Simulation summary

According to r2SCAN meta-GGA, europium silicide (Eu₂Si) (space group Pnma, No. 62) has a R at λ = 450 nm of 45 %, a R at λ = 550 nm of 46 %, a R at λ = 633 nm of 44 % and a R at λ = 650 nm of 43 %.
At the r2SCAN meta-GGA level, ZrAg2 (space group P6/mmm) shows a R at λ = 450 nm of 62 %, a R at λ = 550 nm of 65 %, a R at λ = 633 nm of 64 % and a R at λ = 650 nm of 64 %.
According to r2SCAN meta-GGA, gold mercury phosphide (Au₄HgP₁₀) (space group R3m, No. 160) has a R at λ = 450 nm of 40 %, a R at λ = 550 nm of 34 %, a R at λ = 633 nm of 36 % and a R at λ = 650 nm of 36 %.
According to r2SCAN meta-GGA, intermetallic Y₂AgIn (space group P4/mmm, No. 123) has a R at λ = 450 nm of 47 %, a R at λ = 550 nm of 50 %, a R at λ = 633 nm of 55 % and a R at λ = 650 nm of 55 %.
According to r2SCAN meta-GGA, intermetallic BaCaMg₂Ag₄ (space group R3̄m, No. 166) has a R at λ = 450 nm of 69 %, a R at λ = 550 nm of 70 %, a R at λ = 633 nm of 74 % and a R at λ = 650 nm of 75 %.
At the r2SCAN meta-GGA level, intermetallic Ta₄W₃Al (space group Pmmm, No. 47) shows a R at λ = 450 nm of 53 %, a R at λ = 550 nm of 58 %, a R at λ = 633 nm of 62 % and a R at λ = 650 nm of 62 %.
At the r2SCAN meta-GGA level, scandium tungsten boride (ScWB₄) (space group P6/mmm, No. 191) shows a R at λ = 450 nm of 53 %, a R at λ = 550 nm of 54 %, a R at λ = 633 nm of 58 % and a R at λ = 650 nm of 59 %.
According to r2SCAN meta-GGA, intermetallic CrMn₄Co₃ (space group P4/mmm, No. 123) has a R at λ = 450 nm of 53 %, a R at λ = 550 nm of 51 %, a R at λ = 633 nm of 50 % and a R at λ = 650 nm of 50 %.
According to r2SCAN meta-GGA, tin antimonide (Sn₅Sb) (space group P6/mmm, No. 191) has a R at λ = 450 nm of 87 %, a R at λ = 550 nm of 84 %, a R at λ = 633 nm of 77 % and a R at λ = 650 nm of 78 %.
At the r2SCAN meta-GGA level, lanthanum magnesium phosphide (La₂MgP₂) (space group P4/mbm, No. 127) shows a R at λ = 450 nm of 36 %, a R at λ = 550 nm of 41 %, a R at λ = 633 nm of 48 % and a R at λ = 650 nm of 48 %.
According to r2SCAN meta-GGA, intermetallic MgAg₈Ga₆ (space group R3̄, No. 148) has a R at λ = 450 nm of 75 %, a R at λ = 550 nm of 77 %, a R at λ = 633 nm of 79 % and a R at λ = 650 nm of 79 %.
According to r2SCAN meta-GGA, La3AuAl3Ge2 (space group P-62m) has a R at λ = 450 nm of 54 %, a R at λ = 550 nm of 56 %, a R at λ = 633 nm of 54 % and a R at λ = 650 nm of 55 %.